Computed values

| formula | symmetry | case | theory | result | expt. |
|---|---|---|---|---|---|
| Al1 As2 Ga9 Se2 Si1 Te11 Zn2 | P1, #1 | - | r2SCAN+rVV10 | formation energy -0.43 eV per atom | - |
| Al3 Fe1 | P4₂/mnm, #136 | - | HSE06 | calculated least direct gap 1.39 eV | - |
| Ga1 In1 Se3 | C2/m, #12 | - | r2SCAN+rVV10 | shear modulus 22 GPa; Young's modulus 59 GPa | - |
| Ge1 Hf1 Pd1 | F-43m, #216 | temperature: 300 | r2SCAN | lattice thermal conductivity along c at 300 K by the Boltzmann equation in r2SCAN 18.76 W/(m K) | - |
| H2 N4 O1 Zr6 | R-3m, #166 | - | r2SCAN | calculated band gap 0.00 eV | - |
| Ag1 F5 Zn1 | C2/c, #15 | - | r2SCANh | net magnetic moment 0.00 μB per atom | - |
| F2 O2 Sr2 | C2/m, #12 | - | r2SCAN | volume 15.5 Å³ per atom | - |
| KVO3 | Pbcm | - | r2SCAN+U | bulk modulus 33 GPa | bulk modulus 84.7 GPa (single crystal, linear P-V fit, diamond-anvil single-crystal XRD) |
| Bi1 Cd1 I3 Te1 | P3m1, #156 | - | r2SCAN | volume 39.6 Å³ per atom | - |
| In1 Se1 Te1 Y1 | R3m, #160 | - | HSE06+D3 | formation energy -1.30 eV per atom | - |
| VBO4 | I-4 | carriers: holes | a thermal average over PBEsol's bands (fitted to HSE06's, with spin-orbit coupling) | holes' conductivity mass on HSE06's bands 3.433 mₑ | - |
| InSn3As | Cc | - | r2SCAN+rVV10 | bulk modulus 47 GPa | - |